{"formula": "Cd₂Cs₄TeSe₃", "sg": "No. 8", "xc": "HSE06 under pressure (with r2SCAN+rVV10's cells and pressures)", "HSE06 minimum direct gap deformation potential dE_g^dir/d ln V [eV]": -3.22}
{"formula": "Ga₆P₇H₃", "sg": "No. 146", "xc": "HSE06 under pressure (with r2SCAN's cells and pressures)", "HSE06 minimum direct gap deformation potential dE_g^dir/d ln V [eV]": -7.09}
{"formula": "Y6NiI10", "sg": "P-1", "xc": "HSE06 under pressure (with r2SCAN+rVV10's cells and pressures)", "HSE06 minimum direct gap deformation potential dE_g^dir/d ln V [eV]": 2.35}
{"formula": "Tl₂SeCl₆", "sg": "No. 225", "xc": "HSE06 under pressure (with r2SCAN+rVV10's cells and pressures)", "HSE06 minimum direct gap deformation potential dE_g^dir/d ln V [eV]": 2.06}
{"formula": "RbMgIBr2", "sg": "P4/mbm", "xc": "HSE06 under pressure (with r2SCAN's cells and pressures)", "HSE06 minimum direct gap deformation potential dE_g^dir/d ln V [eV]": -4.36}
{"formula": "cesium silver fluoride (CsAgF₂)", "sg": "No. 129", "xc": "HSE06 under pressure (with r2SCAN+rVV10's cells and pressures)", "HSE06 minimum direct gap deformation potential dE_g^dir/d ln V [eV]": -2.39}
{"formula": "Cs2Rb2BeP2", "sg": "R-3m", "xc": "HSE06 under pressure (with r2SCAN+rVV10's cells and pressures)", "HSE06 minimum direct gap deformation potential dE_g^dir/d ln V [eV]": -4.40}
{"formula": "thallium tin iodide (Tl₆SnI₁₀)", "sg": "No. 162", "xc": "HSE06 under pressure (with r2SCAN+rVV10's cells and pressures)", "HSE06 minimum direct gap deformation potential dE_g^dir/d ln V [eV]": 4.59}
{"formula": "potassium thallium chloride (KTl₃Cl₄)", "sg": "No. 221", "xc": "HSE06 under pressure (with r2SCAN+rVV10's cells and pressures)", "HSE06 minimum direct gap deformation potential dE_g^dir/d ln V [eV]": 4.47}
{"formula": "rubidium thallium zinc oxide (Rb₄Tl₄ZnO₅)", "sg": "No. 82", "xc": "HSE06 under pressure (with r2SCAN+rVV10's cells and pressures)", "HSE06 minimum direct gap deformation potential dE_g^dir/d ln V [eV]": 3.23}
{"formula": "CaSr₃SiI₄", "sg": "No. 12", "xc": "HSE06 under pressure (with r2SCAN+rVV10's cells and pressures)", "HSE06 minimum direct gap deformation potential dE_g^dir/d ln V [eV]": 3.27}
{"formula": "cesium gold sulfide (CsAu₃S₂)", "sg": "No. 164", "xc": "HSE06 under pressure (with r2SCAN's cells and pressures)", "HSE06 minimum direct gap deformation potential dE_g^dir/d ln V [eV]": 4.12}
{"formula": "thallium vanadium fluoride (TlVF₆)", "sg": "No. 148", "xc": "HSE06 under pressure (with r2SCAN's cells and pressures)", "HSE06 minimum direct gap deformation potential dE_g^dir/d ln V [eV]": 1.52}
{"formula": "cesium silver bromide (CsAgBr₂)", "sg": "No. 129", "xc": "HSE06 under pressure (with r2SCAN+rVV10's cells and pressures)", "HSE06 minimum direct gap deformation potential dE_g^dir/d ln V [eV]": -1.90}
{"formula": "indium protactinium fluoride (InPaF₆)", "sg": "No. 67", "xc": "HSE06 under pressure (with r2SCAN's cells and pressures)", "HSE06 minimum direct gap deformation potential dE_g^dir/d ln V [eV]": 4.61}
{"formula": "Rb₃OBr", "sg": "No. 221", "xc": "HSE06 under pressure (with r2SCAN's cells and pressures)", "HSE06 minimum direct gap deformation potential dE_g^dir/d ln V [eV]": -1.13}
{"formula": "barium lanthanum gallium telluride (Ba₂LaGaTe₅)", "sg": "No. 36", "xc": "HSE06 under pressure (with r2SCAN+rVV10's cells and pressures)", "HSE06 minimum direct gap deformation potential dE_g^dir/d ln V [eV]": 1.79}
{"formula": "sodium lithium gold oxide (Na₄LiAu₃O₄)", "sg": "No. 31", "xc": "HSE06 under pressure (with r2SCAN's cells and pressures)", "HSE06 minimum direct gap deformation potential dE_g^dir/d ln V [eV]": 0.08}
{"formula": "LaCa₃SbTe₃", "sg": "No. 123", "xc": "HSE06 under pressure (with r2SCAN's cells and pressures)", "HSE06 minimum direct gap deformation potential dE_g^dir/d ln V [eV]": 3.32}
{"formula": "chalcopyrite cadmium silicon diphosphide", "xc": "HSE06 under pressure (with r2SCAN's cells and pressures)", "HSE06 minimum direct gap deformation potential dE_g^dir/d ln V [eV]": 2.40}
{"formula": "ErNaP₂S₆", "sg": "No. 2", "xc": "HSE06 under pressure (with r2SCAN's cells and pressures)", "remark": "4f levels left out", "HSE06 minimum direct gap deformation potential dE_g^dir/d ln V [eV]": 0.83}
{"formula": "rubidium magnesium mercury bromide (Rb₂MgHgBr₆)", "sg": "No. 83", "xc": "HSE06 under pressure (with r2SCAN's cells and pressures)", "HSE06 minimum direct gap deformation potential dE_g^dir/d ln V [eV]": -3.93}
{"formula": "strontium rhenium sulfide (Sr₂Re₆S₁₁)", "sg": "No. 167", "xc": "HSE06 under pressure (with r2SCAN's cells and pressures)", "HSE06 minimum direct gap deformation potential dE_g^dir/d ln V [eV]": 3.29}
{"formula": "Cs5S2Cl", "sg": "I4/mcm", "xc": "HSE06 under pressure (with r2SCAN+rVV10's cells and pressures)", "HSE06 minimum direct gap deformation potential dE_g^dir/d ln V [eV]": -4.42}